{"formula": "Ni8SnAs2", "sg": "P-1", "xc": "DFT (r2SCAN)", "minimum nickel–arsenic bond distance d_min [Å]": 2.27, "minimum nickel–tin bond distance d_min [Å]": 2.50}